Calculated properties

Formula  Space group  Theory  Result  experiment
tin fluoride SnF4  I4/mmm  the RPA on formation and cohesion (on r²SCAN's orbitals)  RPA atomization energy per atom 3.77 eV/atom  cohesive energy 3.69 eV per atom (heats of formation)
SrCa3Ru4O12  Pm  the RPA on formation and cohesion (on r²SCAN's orbitals)  RPA atomization energy per atom 5.05 eV/atom; E_f (RPA) -1.95 eV/atom  -